Computed values

BaSSe (P-1) by r²SCAN+rVV10 → incompressibility 38 GPa, G 14 GPa, E 37 GPa
intermetallic Zr7Pd13 (C2/m) by r²SCAN → incompressibility 157 GPa, G 48 GPa, E 130 GPa